Simulation summary

α-cristobalite SiO2(101) with 4.9 Q³ silanols/nm², surface O atom (bonded to Si, and to Si of the adsorbate; 0.3 Å below the adsorbate-free surface's top heavy atom) beside the adsorbed product of the step O-SiMe2Cl* + O3 → O-SiMeCl(OOOMe)* (earlier: SiMe2Cl2 binds at O-H and loses Cl as HCl), coverage 0.61 per nm² / r²SCAN+rVV10 (remark: the product may have lower forms) / r(O-Si): 1.62 Å / O(surface)-Si(adsorbate) bond distance: 1.62 Å